Simulation summary

According to GGA-PBEsol, tetragonal CaZnW2O8 (I-4) (remark: doubtful: the cell and its end members may not have kept one structure) has an excess enthalpy over a mechanical mixture of I41/a CaWO4 and I41/a ZnWO4 of 29.50 meV/atom.